DFT results

crystal	space group	method	result
Ta-Mo-Au compound TaMoAu	P2_1/m	r2SCAN	field gradient Vzz (Au) -9.58 ×10²¹ V/m²; field gradient's asymmetry (Au) 0.00; quadrupole coupling size (Au) 127 MHz; highest NQR line (Au) 63.4 MHz
BaAgAuSb2 (barium silver gold antimonide)	I-4m2	r²SCAN+rVV10	field gradient Vzz (Au) -4.36 ×10²¹ V/m²; field gradient's asymmetry (Au) 0.00; quadrupole coupling size (Au) 57.6 MHz; highest NQR line (Au) 28.8 MHz
Sc2IrCu	P4/mmm	r2SCAN	field gradient Vzz (Ir) 3.14 ×10²¹ V/m²; field gradient's asymmetry (Ir) 0.00
Ca-Mg-Au compound CaMg4Au	Pmma	r2SCAN	field gradient Vzz (Au) -5.01 ×10²¹ V/m²; field gradient's asymmetry (Au) 0.60
Mg2FeIrGe2 (magnesium iron iridium germanide)	Ibam	r2SCAN	field gradient Vzz (Ir) 5.99 ×10²¹ V/m²; field gradient's asymmetry (Ir) 0.25; quadrupole coupling size (Ir) 118 MHz; highest NQR line (Ir) 59.7 MHz
Ba-Sr-Pt-Ag compound BaSrPtAg	Amm2	r2SCAN	field gradient Vzz (Pt) -13.3 ×10²¹ V/m²; field gradient's asymmetry (Pt) 0.24
Cr-Rh-Au-Ga compound CrRh4AuGa2	P4/mmm	r2SCAN	field gradient Vzz (Au) -6.91 ×10²¹ V/m²; field gradient's asymmetry (Au) 0.00; quadrupole coupling size (Au) 91.4 MHz; highest NQR line (Au) 45.7 MHz
Ni-Pd-Pt compound Ni2Pd3Pt	C2/m	r2SCAN	field gradient Vzz (Pt) 4.44 ×10²¹ V/m²; field gradient's asymmetry (Pt) 0.90
ordered Cs1.5Na0.5HgH4	P-3m1	r2SCAN	field gradient Vzz (Hg) -21.1 ×10²¹ V/m²; field gradient's asymmetry (Hg) 0.00
Sr-Rh-Ag compound Sr8RhAg2	C2/m	r²SCAN+rVV10	field gradient Vzz (Rh) -1.78 ×10²¹ V/m²; field gradient's asymmetry (Rh) 0.20; field gradient Vzz (Ag) 4.81 ×10²¹ V/m²; field gradient's asymmetry (Ag) 0.45
Ca-Au-In compound CaAu2In5	Immm	r2SCAN	field gradient Vzz (Au) -9.83 ×10²¹ V/m²; field gradient's asymmetry (Au) 0.52
La4InGe (lanthanum indium germanide)	P2_1/m	r2SCAN	field gradient Vzz (In) 1.85 ×10²¹ V/m²; field gradient's asymmetry (In) 0.33; quadrupole coupling size (In) 34.6 MHz; highest NQR line (In) 5.72 MHz; field gradient Vzz (Ge) 5.27 ×10²¹ V/m²; field gradient's asymmetry (Ge) 0.41
Ca3IrGa3Ge2 (calcium iridium gallium germanide)	P-62m	r2SCAN	field gradient Vzz (Ir) -11.4 ×10²¹ V/m²; field gradient's asymmetry (Ir) 0.00
Mg-Au-Ga compound Mg8Au2Ga	C2/m	r2SCAN	field gradient Vzz (Au) 5.87 ×10²¹ V/m²; field gradient's asymmetry (Au) 0.61; quadrupole coupling size (Au) 77.6 MHz; highest NQR line (Au) 41.2 MHz
Ta2PtCu	Pmm2	r2SCAN	field gradient Vzz (Pt) -9.25 ×10²¹ V/m²; field gradient's asymmetry (Pt) 0.42
Y-Mg-Ir-Cu compound Y3Mg3Ir2Cu	P-62m	r2SCAN	field gradient Vzz (Ir) 15.9 ×10²¹ V/m²; field gradient's asymmetry (Ir) 0.00; quadrupole coupling size (Ir) 314 MHz; highest NQR line (Ir) 157 MHz